DFT results

PtZrGe (space group F-43m) (biaxially strained by -3% in the (001) plane) was studied in r2SCAN meta-GGA, where its density equals 10.41 g cm⁻³, its average nearest-neighbor distance equals 2.652 Å, its shortest Pt nearest-neighbour distance equals 2.652 Å, its distance from Pt to its farthest first-shell neighbor equals 2.652 Å and its relative change in the (001) interplanar spacing equals 3.577 %.

Zn2ZrAg (space group P4/mmm) was studied in r2SCAN meta-GGA, where its density equals 8.107 g cm⁻³, its average nearest-neighbor distance equals 2.762 Å, its lattice constant a equals 3.127 Å, its unit-cell edge length c equals 6.910 Å and its ⟨d⟩ from the Ag site to its 12 NNs equals 2.853 Å.